Simulation summary

compound, symmetry, method, volume [Å³/atom]
PdScSi, No. 187, DFT-LDA, 15.8
Ba2MgCa, Imm2, HSE, 44.5
ThLiNTe, No. 166, optB88-vdW, 21.6
ZrLi2KCsTe4, No. 3, r2SCAN+SOC, 37.3